Calculated properties

Formula & Case & Method & Remark & Quadrupole coupling constant C_Q of ¹¹⁵In [MHz] \\
\hline
low-density a-InGaZnO$_{4}$ model with ρ = 4.75 g·cm⁻³ & In atom (bonded to 4 O at 2.01 to 2.12 Å), defect-free quenched configuration #6 & HSE06 on r²SCAN geometries & such values missed their lab check, which had only other elements; a learned potential made the glass; the sign means little, as η is near 1 & 308 \\